First-principles data

Calculations on Cl₂Cu₃O₂ [P-1] with r2SCAN+rVV10 yield an electron density of states mass of 3.1 m_e, an effective density of conduction states at 300 K of 1.4e+20 per cm³, a distance to the next conduction band of its spin of 0.44 eV, a hole mass of 3.1 m_e, a hole density of states mass of 8.7 m_e and an effective density of valence states at 300 K of 6.5e+20 per cm³.
Calculations on H₈Rb₃Tc [I-42m] with r2SCAN meta-GGA yield an electron density of states mass of 1.8 m_e, an effective density of conduction states at 300 K of 6.1e+19 per cm³, a distance to the next conduction band of 0.72 eV, a hole mass of 19 m_e, a hole density of states mass of 24 m_e and an effective density of valence states at 300 K of 2.9e+21 per cm³.